[DFT (PBEsol)] In5 Ir1 Zr1 [P4/mmm, No. 123], neutral Zr self-interstitial, supercell of 28 atoms: DOS near E_F (about ±0.4 eV) = 0.466 states/eV per atom